Computed values

[rVV10] C₁₇H₁₅AsO₄ (No. 1) (remark: doubtful: the cell isn't fully relaxed): E_form = -0.22 eV atom⁻¹
[HSE06] Al₂PtTi (No. 123) (remark: doubtful: it includes the strain energy of another functional's geometry): E_form = -0.82 eV atom⁻¹